Computed values

Compound, Case, Method, Remark, Thermodynamic threshold energy at 0 K [eV]
the gas-phase dissociative electron attachment e⁻ + CF3CH=CHF → CF3CHCH + F⁻, "parent molecule: (E)-1,3,3,3-tetrafluoropropene", ωB97M-V//ωB97X-D3(BJ), not checked against measurements, 2.05
gas-phase dissociative ionization e⁻ + BMe(NH2) → B(NH2)⁺ + CH3 + 2 e⁻, -, CCSD(T)//ωB97X-D3(BJ), not checked against measurements, 11.89